* GaAlBN3 in P3m1: AM05 theoretical energy gap 3.1 eV
* tetragonal Sr₄As₂O in I4/mmm, No. 139, +3% uniaxial deformation along [110], cell otherwise fixed: GLLB-SC theoretical energy gap 2.7 eV
* tetragonal sodium tetrahydroaluminate in P4₂/nmc, No. 137: HSE06@PBE theoretical energy gap 4.7 eV
* orthorhombic ordered Pt₂Ge₀.₅Si₀.₅ in Pmc2₁, No. 26, keeping the Ni₄GeSi lattice: PBEsol theoretical energy gap 0.0 eV
* hexagonal potassium bromide in P6₃/mmc, No. 194: PBEsol theoretical energy gap 4.2 eV [experiment: KBr (Fm-3m): band gap 7.6 eV]
* hexagonal rhenium diboride, uniaxial [11̄00] strain of +2%: r2SCAN theoretical energy gap 0.0 eV
* Sn2SiGe3 in Cm, +1.5% uniaxial strain along [010], other dimensions held: r2SCAN theoretical energy gap 0.0 eV
* rhombohedral CaHfH₆ in R3̄m, No. 166: PBEsol theoretical energy gap 0.0 eV
* cubic strontium hafnium oxide in Pm3̄m, No. 221: PW91 theoretical energy gap 3.8 eV [experiment: band gap 6.1 eV (cubic perovskite)]
* indium(II) selenide, two-dimensional (2D) nanosheet, uniaxially strained in-plane by +1.2%, normal to a shortest lattice vector: PBEsol theoretical energy gap 1.4 eV
* monoclinic Sc₃BN₄ in Pm, No. 6: optB86b-vdW theoretical energy gap 0.7 eV
* NaCl-type nickel monocarbide: PBE theoretical energy gap 0.0 eV
* Na2CO3 in C2/m, +2% biaxial strain in the (010) plane, other dimensions held: revPBE theoretical energy gap 4.3 eV
* orthorhombic ScBa₂BiO₆ in Cmmm, No. 65, keeping the ScPb₂BiO₆ lattice: HSE06 theoretical energy gap 0.5 eV
* 10H-zinc monosulfide, +1.5% biaxial strain parallel to (101̄0): PBE theoretical energy gap 1.9 eV [experiment: unstrained ZnS (phase not stated): band gap 3.54 eV (298 K)]
* hexagonal cadmium monoxide in P6₃/mmc, No. 194: HSE06 theoretical energy gap 1.0 eV [experiment: CdO (Fm-3m): optical gap 2.3 eV (direct)]
* tetragonal SiC₃ in P4̄m2, No. 115, (001) biaxial strain, ε∥ = +4.5%, ε⊥ = 0: TPSS theoretical energy gap 1.7 eV
* rhombohedral ScInGa₂O₆ in R3, No. 146, (0001) biaxial strain, ε∥ = +3%, ε⊥ = 0: PBE theoretical energy gap 2.0 eV
* hexagonal Ba₆SiN₂Te in P6̄m2, No. 187: HSE06 theoretical energy gap 0.7 eV
* tetragonal GeBi₂S₂Te₂ in I4̄m2, No. 119, under 2 GPa: PBEsol theoretical energy gap 0.0 eV
* trigonal AgSbCl₄ in P3m1, No. 156: LDA theoretical energy gap 1.1 eV
* rhombohedral perovskite cesium trichlorogermanate, uniaxial [11̄00] strain of -0.75%: HSE06@PBE theoretical energy gap 2.8 eV
* trigonal ordered Mg₀.₂₅Cd₀.₇₅O in P3m1, No. 156, uniaxial [0001] strain of +0.5%: PBE theoretical energy gap 0.2 eV
* tetragonal ordered Cd₀.₅Zn₀.₅Te in I4̄2d, No. 122: r2SCAN theoretical energy gap 1.4 eV